crystal & case & method & remark & result \\
\hline
Hf on CdS(0001) & - & r2SCAN & - & interface energy -1.17 J/m² \\
PtSb on ZnO (000-1) & - & r2SCAN & - & interface energy 1.19 J/m² \\
Fm-3m AcH2(110) on Imma Zn2SnO4(010) [spinel (110)] & - & r2SCAN+rVV10 & this method failed a lab check: work of separation & work of separation 3.23 J/m² \\
cubic AlP (110) covered by tetragonal CoPt (100) & - & r2SCAN+rVV10 & this method failed a lab check: work of separation & work of separation 2.83 J/m² \\
cubic AlSb (110) covered by cubic LaMg2 (110) & - & r2SCAN+rVV10 & this method failed a lab check: work of separation & work of separation 1.71 J/m² \\
MoZr on amorphous Al2O3 & - & r2SCAN with HSE06 band edges & a learned potential made the glass; doubtful & hole barrier 4.592 eV \\
β-Al0.25In0.25Ga1.5O3/β-Ga1.25Al0.75O3 heterostructure on a (−201) β-Ga2O3 substrate & - & a dielectric-dependent hybrid + SOC & - & electron barrier from the first layer into the second 0.457 eV; calculated first layer's gap 5.051 eV; calculated second layer's gap 5.731 eV \\
Ru(0001) on Pb-ended PbTiO3(100) (tetragonal perovskite structure) & - & r2SCAN+rVV10 & this method failed a lab check: a work of adhesion's change between two substrates & work of separation 1.20 J/m²; work of adhesion (at most twice the metal's surface energy) 1.20 J/m²; contact angle 129 degrees \\
a-B0.6Ga0.4O1.5/single-layer MoS2 gate stack & - & r2SCAN with hybrid band edges & a learned potential made the glass; this method failed its lab check & electron barrier 1.578 eV; hole barrier 3.681 eV \\
ferroelectric orthorhombic ZrO2 (100) covered by cubic YZn (100) & - & r2SCAN+rVV10 & - & shortest distance across 2.24 Å; interface dipole -0.83 eV \\
V on ZnS (110) & - & r2SCAN with HSE06 band edges & this method failed a lab check: a barrier's change between two contacts on one III–V crystal; this method failed a lab check: a barrier's change between two nitrides or other such compounds on Si or Ge & electron barrier 0.89 eV; hole barrier 2.47 eV \\
V5Si3 on Si (110), with Se segregated at the interface & - & r2SCAN with HSE06 band edges & this method failed its lab check & electron barrier 0.38 eV; hole barrier 0.74 eV \\
orthorhombic Cu2GeTe3 (101)/trigonal CaCd2As2 (0001) Schottky contact & - & r2SCAN+rVV10 with HSE06 band edges & this method failed a lab check: a barrier's change between two metals on one substrate & electron barrier 0.44 eV; hole barrier 0.46 eV \\
Ga_Si at the Ti3SiC2(0001)/4H-SiC(0001) interface & 3.05×10¹⁴ per cm² & HSE06 & the cell has a built-in field; a lone dopant may differ; an idealized interface; the same calculation in r2SCAN failed its lab check on Si and Ge & electron barrier 1.55 eV; hole barrier 1.58 eV \\
InSe (0001) [P6_3/mmc]/cubic Cs2PtCl6 (111) heterointerface & - & r2SCAN+rVV10 with HSE06 band edges & - & valence offset (film less substrate) 1.85 eV; conduction offset (film less substrate) -0.18 eV \\
perovskite PrScO3 (100)/cubic ZnAl2O4 (110) heterointerface & - & r2SCAN+rVV10 with HSE06 band edges & 4f levels left out & valence offset (film less substrate) 0.00 eV; conduction offset (film less substrate) 0.02 eV \\
B2 TiTc (100) covered by antiperovskite Ti3InN (100) & - & r2SCAN+rVV10 & - & work of separation 6.38 J/m²; shortest distance across 2.01 Å; contact potential -0.37 eV \\
crystalline Ta3WC4 on amorphous Al2O3 with 4.5 O/nm² between them & - & r2SCAN with HSE06 band edges & a learned potential made the glass; doubtful & hole barrier 2.626 eV \\
interstitial O at the C49-TiSi2(010)/Si0.5Ge0.5(001) interface & 1.62×10¹⁴ per cm² & HSE06 & another sort of site lies lower; an idealized interface; the same calculation in r2SCAN failed its lab check & energy relative to the main interface site (as an interstitial, in the interior of Si0.5Ge0.5) 0.27 eV; energy relative to the main interface site (as an interstitial, in the interface) 0.00 eV; energy relative to the main interface site (as an interstitial, in the interior of C49-TiSi2) 2.64 eV \\
zinc-blende ZnTe (110) covered by cubic Mg3NF3 (100) & - & r2SCAN+rVV10 & - & work of separation 0.46 J/m²; shortest distance across 2.10 Å; interface dipole -1.56 eV \\
Ti2Cu3 on Si (110) & - & r2SCAN & - & interface energy -0.14 J/m² \\
Zr3In on ZnO (0001) & - & r2SCAN with HSE06 band edges & this method failed its lab check & electron barrier -0.43 eV; hole barrier 2.92 eV \\
TaSi2 on Si (001), with Zr segregated at the interface & - & r2SCAN with HSE06 band edges & this method failed its lab check & electron barrier 0.59 eV; hole barrier 0.53 eV \\
amorphous SiO2/largely crystalline HfO2 with a layer of Pa-Ta oxide containing 50% Pa and 50% Ta at a coverage of 3.6×10¹⁴ cations/cm² & - & r2SCAN & a learned potential made the glass; this method failed its lab check & threshold shift -0.216 V; added thickness 1.672 Å; energy per cation from its crystalline oxide 0.314 eV \\